Calculated properties

r²SCAN predicts that an O atom (bonded to 1 In, 1 Ga and 1 Zn; 3.26 Å from the defect) at an O vacancy (charge +2; the missing O was bonded to 1 In and 3 Zn; nearest metals Zn at 2.0 Å, In at 2.2 Å, Zn at 2.4 Å, Zn at 2.7 Å and Zn at 3.3 Å) in amorphous-phase InGaZnO4 (remark: such values missed their lab check; a learned potential made the glass; includes a lasting rearrangement of the glass; the sign means little, as η is near 1) has a ¹⁷O NMR quadrupolar coupling parameter C_Q of -3.04 MHz and an EFG tensor asymmetry of 0.94.